Simulation summary

Cu + GeH3Cl product channel of the gas-phase CuCl + GeH3 reaction by ωB97M-V//ωB97X-D3(BJ) (remark: this method missed its lab check on transition metals' reaction enthalpies) => 298 K reaction enthalpy -37.3 kJ mol⁻¹, ΔrG(100 °C, 1 bar) -23.4 kJ mol⁻¹, ΔrG(200 °C, 1 bar) -19.7 kJ mol⁻¹, ΔrG(300 °C, 1 bar) -16.0 kJ mol⁻¹, ΔrG(400 °C, 1 bar) -12.4 kJ mol⁻¹
protolytic elimination of HF from Mo(CH3O)F5 + CH3OH to form Mo(CH3O)2F4 in the gas phase by r²SCAN-D4//ωB97X-D3(BJ) (remark: the same calculation in ωB97M-V missed its lab check on transition metals' reaction enthalpies) => 298 K reaction enthalpy -22.6 kJ mol⁻¹
gas-phase ligand exchange Ti(CH3)2Cp2 + Zn(C2H5)2 → Ti(C2H5)(CH3)Cp2 + Zn(C2H5)(CH3) by ωB97M-V//ωB97X-D3(BJ) (remark: not checked against measurements) => 298 K reaction enthalpy -8.4 kJ mol⁻¹, ΔrG(100 °C, 1 bar) -8.7 kJ mol⁻¹, ΔrG(200 °C, 1 bar) -9.0 kJ mol⁻¹, ΔrG(300 °C, 1 bar) -9.3 kJ mol⁻¹, ΔrG(400 °C, 1 bar) -9.6 kJ mol⁻¹
gas-phase reaction WF6 + Si(OH)(OSiH3)3 → W(OH)F5 + SiF(OSiH3)3, second reactant: a molecular model of a lone silanol; surface modeled: silica by PW6B95-D3(BJ)//ωB97X-D3(BJ) (remark: not checked against measurements) => 298 K reaction enthalpy -27.3 kJ mol⁻¹
the gas-phase oxidative addition Pt(CH3)2(CO)2 + H2O → PtH(CH3)2(OH)(CO)2 by r²SCAN-D4//ωB97X-D3(BJ) (remark: the same calculation in ωB97M-V missed its lab check on transition metals' reaction enthalpies; the path may end in a higher isomer of the product) => 298 K reaction enthalpy 123.9 kJ mol⁻¹
the gas-phase ligand exchange TaH2Br3 + SiH4 → TaH3Br2 + SiH3Br by CCSD(T)//ωB97X-D3(BJ) (remark: not checked against measurements) => 298 K reaction enthalpy 70.7 kJ mol⁻¹
the gas-phase protolysis WO(CH3O)3Cl + CH3OH → WO(CH3O)4 + HCl by r²SCAN-D4//ωB97X-D3(BJ) (remark: the same calculation in ωB97M-V missed its lab check on transition metals' reaction enthalpies) => 298 K reaction enthalpy 20.7 kJ mol⁻¹
gas-phase ligand exchange NiCp(NO) + Al(CH3)3 → Ni(CH3)(NO) + Al(CH3)2Cp by PW6B95-D3(BJ)//ωB97X-D3(BJ) (remark: not checked against measurements; spin-contaminated) => 298 K reaction enthalpy 138.0 kJ mol⁻¹
gas-phase ligand-exchange reaction GeH3Cl + SiH4 → GeH4 + SiH3Cl by PBE0-D3(BJ)//ωB97X-D3(BJ) (remark: not checked against measurements) => 298 K reaction enthalpy -20.4 kJ mol⁻¹
gas-phase ligand-exchange reaction TiHBr3 + BH3 → TiH2Br2 + BH2Br by PBE0-D3(BJ)//ωB97X-D3(BJ) (remark: not checked against measurements) => 298 K reaction enthalpy 107.8 kJ mol⁻¹
gas-phase ligand-exchange reaction WO2Cl2 + AlH(CH3)2 → WH(O)2Cl + Al(CH3)2Cl by CCSD(T)//ωB97X-D3(BJ) (remark: not checked against measurements) => 298 K reaction enthalpy -46.1 kJ mol⁻¹
protolytic elimination of H2 from GeH(NH2)3 + NH3 to form Ge(NH2)4 in the gas phase by ωB97M-V//ωB97X-D3(BJ) => 298 K reaction enthalpy -18.4 kJ mol⁻¹, ΔrG(100 °C, 1 bar) -1.8 kJ mol⁻¹, ΔrG(200 °C, 1 bar) 2.0 kJ mol⁻¹, ΔrG(300 °C, 1 bar) 5.4 kJ mol⁻¹, ΔrG(400 °C, 1 bar) 8.4 kJ mol⁻¹
gas-phase ligand exchange CrO2Cl2 + Al(N(CH3)2)3 → CrO2(N(CH3)2)Cl + Al(N(CH3)2)2Cl by PW6B95-D3(BJ)//ωB97X-D3(BJ) (remark: not checked against measurements) => 298 K reaction enthalpy -107.2 kJ mol⁻¹
gas-phase ligand exchange via proton transfer AlH(CH3)2 + (CH3)2NNH2 → Al(CH3N(CH3)NH)(CH3)2 + H2 by ωB97M-V//ωB97X-D3(BJ) => 298 K reaction enthalpy -94.8 kJ mol⁻¹, ΔrG(100 °C, 1 bar) -72.9 kJ mol⁻¹, ΔrG(200 °C, 1 bar) -67.5 kJ mol⁻¹, ΔrG(300 °C, 1 bar) -62.5 kJ mol⁻¹, ΔrG(400 °C, 1 bar) -57.7 kJ mol⁻¹
the gas-phase ligand exchange ScCp2Cl + Al(CH3)3 → Sc(CH3)Cp2 + Al(CH3)2Cl by PBE0-D3(BJ)//ωB97X-D3(BJ) (remark: not checked against measurements) => 298 K reaction enthalpy 64.4 kJ mol⁻¹
gas-phase ligand-exchange reaction Pt(CH3)2(CO)2 + SiH3N(CH3)2 → Pt(N(CH3)2)(CH3)(CO)2 + SiH3CH3 by r²SCAN-D4//ωB97X-D3(BJ) (remark: not checked against measurements) => 298 K reaction enthalpy 41.2 kJ mol⁻¹